the reaction Ta(NH3)I2* → TaI2* + NH3* on N-terminated ε-TaN(10-11) by rev-vdW-DF2 → r(Ta···N) of the scissile bond in the transition structure 3.43 angstrom, modulus of the imaginary harmonic frequency of the transition structure on a rigid slab 145 1/cm, q_Bader(ads) at the TS 0.39 e, zero-point energy correction to the forward activation energy -0.07 eV
reaction Ta(N(CH3)2)* + H* → Ta* + HN(CH3)2* on Al-terminated Al3Ta(110) by rev-vdW-DF2 (remark: the saddle is only one stage's, and another may be higher; DFT didn't follow the whole path) → r(Ta···N) of the scissile bond in the transition structure 2.94 angstrom, length of the forming N-H bond in the transition state 1.03 angstrom, modulus of the imaginary harmonic frequency of the transition structure on a rigid slab 93 1/cm, q_Bader(ads) at the TS -0.55 e, zero-point energy correction to the forward activation energy 0.17 eV